{"compound": "Cu(111) (clean) vs. a-SiO2 (4.1 OH nm⁻²)", "system": "initial uptake of (cyclopentadienyl)tris(dimethylamido)hafnium after the inhibitor benzenethiol (100 Pa; a layer with a one-molecule gap in each cell wherever it stays), precursor partial pressure 10 Pa", "method": "transition-state theory on optB88-vdW//r2SCAN+rVV10 (no better than guessing on published processes)", "remark": "r2SCAN+rVV10 missed its lab check on sticking probabilities; first steps on ideal surfaces, not a film's selectivity; one patch of a glass that a learned potential made; the limits are for a further step that takes 1 s or no time; the slab has a lower form; this approach missed its lab check on selectivity; uptake on Cu(111) is rough", "log10 uptake-rate ratio, Cu(111) over SiO2, at 150 °C (lower bound)": -28.4, "log10 uptake-rate ratio, Cu(111) over SiO2, at 250 °C (lower bound)": -24.2, "orders of magnitude by which uptake on Cu(111) is faster than on SiO2 at 150 °C, upper limit": -17.8, "orders of magnitude by which uptake on Cu(111) is faster than on SiO2 at 250 °C, upper limit": -15.6}